Formula, Space group, System, Theory, Remark, Calculated VBM–CBM gap [eV]
RhMgSb, F4̄3m, -, DFT-HSE06, -, 0.00
FeNi4, Immm, +1.5% biaxial strain in the (100) plane, WC, -, 0.00
ZnAgAsO₄, I4̄, -, PBEsol+D3, -, 1.02
Ga₂Cd₂O₅, R3m, -, PBEsol+U, -, 0.00
Cd₃Mg₂Se₅, R3̄m, fixed Mg₂Cd₃S₅ cell, LDA (VWN), doubtful: the gap is so narrow that the bands may be crossed or inverted, 0.14
AgPt, Fddd, -, DFT-HSE06, -, 0.00
Sb₂SSeTe, P2₁/m, +1% (010) biaxial strain, r2SCAN+rVV10, -, 0.32
lithium cesium tungstate, I4̄, -, GW (G0W0@r2SCAN), -, 6.90
NbRb₃SeTe₃, R3m, -1.2% (0001) biaxial strain, DFT-HSE06, -, 1.89
Cs₂TeCl₄I₂, I4/mmm, at a pressure of 4.5 GPa, DFT-HSE06, -, 1.84
TiZrHfBa₃O₉, P3m1, "+2% (0001) biaxial strain, out-of-plane dimension fixed", DFT-HSE06, -, 3.95
Ag₂RuW, Amm2, -, DFT-HSE06, -, 0.00
Sc₂MgGeO₆, R3, -, evGW0@r2SCAN, -, 7.22
Pd₂La₂O₅, P4₂/m, -, r2SCAN50+SOC, -, 6.59
Al₃AsSb₂, I4̄m2, "-3.6% (001) biaxial strain, out-of-plane dimension fixed", DFT-HSE06, -, 1.51
CaBaLi₂As₂, P3̄m1, -, DFT-HSE06, -, 1.17
MgGeP₂O₈, C2/m, -, DFT-HSE06, -, 5.51
SnCuLiMgS₄, I4̄, -, DFT-HSE06, -, 2.29
MgHfIrGa, F-43m, -, DD-r2SCANH, -, 1.49
Ba2CuSe3, Immm, -, PBEsol+DMFT, -, 0.00
Cu₂Zr₂GeSiAs₂, P4̄m2, -, MN12-SX, -, 0.00
silver zinc phosphate, I4̄, -, DD-r2SCANH, -, 5.79
WTaMoRu, P4mm, on the lattice of TiTaMoRu, DFT-r2SCAN, -, 0.00
Sn₇C, Pmm2, under uniaxial strain of +0.75% in the [001] direction, DFT-HSE06, -, 0.00